At the r2SCAN level, a tin substitutional on silicon neighboring a sulfur substitutional on oxygen in alpha-quartz SiO2 (P3221, no. 154) (spin-polarized, total moment 0 μB at charge state 0 and 1 μB at charge state -1) (remark: this method missed its lab check) shows a transition level above valence band (0/-1) of 5.14 eV and a transition level below conduction band (0/-1) of 1.47 eV.

At the HISS level, a nitrogen-site vacancy neighboring an aluminum-site vacancy in wurtzite AlN (P63mc, no. 186) (total spin moment of 1 μB in the +1 charge state and 0 μB in the 0 charge state, with a metastable structure in the 0 charge state) (remark: this method missed its lab check) shows a transition level above valence band (+1/0) of 2.23 eV and a transition level below conduction band (+1/0) of 4.39 eV.

According to DD-RSH-CAM, a silver substitutional on cadmium in cubic ordered Mg0.75Cd0.25Te (P-43m, no. 215) (ordered phase of the alloy) (remark: spin-orbit coupling matters here, and is left out; a charge may not be stable; less sure for a partly filled d or f shell; a lower state may be missing; this method missed its lab check) has a transition level above valence band (0/-1) of 0.71 eV and a transition level below conduction band (0/-1) of 2.64 eV.

At the DD-r2SCAN level, In on Hf's site next to S on O's site in monoclinic HfO2 (P21/c) (in its lowest form at each charge) (remark: not checked against measurements) shows a transition level above valence band (+1/-1) of 2.57 eV, a pressure coefficient of the transition level's height above the valence band (+1/-1) of -1 meV/GPa and a pressure coefficient of the transition level's depth below the conduction band (+1/-1) of 9 meV/GPa.